First-principles data

CaFeSb2 in P4/nmm, at 1 GPa by r2SCAN → calculated VBM–CBM gap 0.00 eV
FrKNaSb in P-3m1, #164, lattice parameters set to FrRbNaSb values by TASK → calculated VBM–CBM gap 1.91 eV
CaIn2Pb in P4/mmm by PBEsol → calculated VBM–CBM gap 0.00 eV
TiRuAl5 in P4/mmm, #123, ε_biax = -3% in the (001) plane by LAK → calculated VBM–CBM gap 0.00 eV
TaNb2SiC4 in P3m1, #156, ordered P3m1 structure with 20% unlike-atom pairs by HSE06 → calculated VBM–CBM gap 0.00 eV
CuAuInSn2 in P3m1 by HISS → calculated VBM–CBM gap 0.00 eV
NbPtS4 in P2/m, #10 by rev-vdW-DF2 → calculated VBM–CBM gap 0.00 eV
Ti5Ta in P-62m, #189, -1.2% strain applied along the [0001] axis by HSE06 → calculated VBM–CBM gap 0.00 eV
Al2S3 in Imm2, #44 by AM05 → calculated VBM–CBM gap 1.84 eV; vs measured: Al2S3 (P61): band gap 4.1 eV
Co2Pt2Ni3 in C2/m, #12, +2.4% axial strain along [010] at fixed cross-section by HSE03 → calculated VBM–CBM gap 0.00 eV
Ag4InGaAl2S8 in Amm2, #38 by LDA → calculated VBM–CBM gap 0.73 eV
V2MoS4Se2 in P-6m2 by PBEsol+SOC → calculated VBM–CBM gap 0.00 eV
CdHfF6 in P4/mmm, #123, ordered P4/mmm structure with 33% unlike-atom pairs by r2SCANh → calculated VBM–CBM gap 0.86 eV
BaLaFeBiO6 in Cm, #8 by HSE12s → calculated VBM–CBM gap 0.00 eV
Mg2SnSe4 in Fd-3m, #227, ε_biax = -0.8% in the (001) plane by MN15 → calculated VBM–CBM gap 2.04 eV
zeta-Fe2N-type CV2, +2% axial strain along [100] at fixed cross-section by r2SCAN → calculated VBM–CBM gap 0.00 eV; vs measured: unstrained VC0.5 (alloy, orthorhombic, Pbcn): band gap 0 eV (a metal, no gap)
RhSn2 in I4/mcm, #140, ε_biax = +1% in the (001) plane by AM05 → calculated VBM–CBM gap 0.00 eV; vs measured: unstrained RhSn2 (C16, I4/mcm): band gap 0 eV (a metal, no gap)
NaAg2AlBr6 in Fm-3m, #225 by PBEsol+D3(BJ) → calculated VBM–CBM gap 0.85 eV
CaMgNiGa2 in P4/mmm, #123, at 1.5 gigapascals by r2SCAN → calculated VBM–CBM gap 0.00 eV
SnTiPtSe6 in P-31m, #162 by rSCAN → calculated VBM–CBM gap 0.00 eV
C6Cl4S4 in P2_1/c, #14, +2.4% axial strain along [001] at fixed cross-section by vdW-DF-cx → calculated VBM–CBM gap 1.04 eV
Sn3Ti3C4Ge2 in P3m1, at 1 GPa by HSE06 → calculated VBM–CBM gap 0.00 eV
Hf2Ru3Ni4 in C2/m, #12 by optPBE-vdW → calculated VBM–CBM gap 0.00 eV
C4H8N10O8 in P-1, #2, at 1 gigapascals by r2SCAN+D4 → calculated VBM–CBM gap 2.80 eV
Cu2Te in P2_1/c, #14 by HSE06+D3(BJ) → calculated VBM–CBM gap 0.51 eV; vs measured: Cu2Te (phase not stated): optical gap 1.08 eV
Ti3WAl2 in P4/mmm by HSE12s → calculated VBM–CBM gap 0.00 eV
Pb2VMo2Se10 in P-3m1, #164, lattice parameters set to Sn2VMo2Se10 values by HSE06 → calculated VBM–CBM gap 0.00 eV
Na4Li4HfZrO8 in P-1 by HSE06 → calculated VBM–CBM gap 5.01 eV
Cu2STe in I-42d, #122 by PBEsol → calculated VBM–CBM gap 0.00 eV
Mn2MoN in R3m, #160, ε_biax = +2% in the (11-20) plane, all other strains zero by HISS → calculated VBM–CBM gap 0.00 eV
Ti2PdS6 in P-1, #2 by HSE06+D3 → calculated VBM–CBM gap 1.10 eV
C28H32ZnO9 in C2, #5, lattice parameters set to C28H32CdO9 values by GW (G0W0 from r2SCAN) → calculated VBM–CBM gap 5.09 eV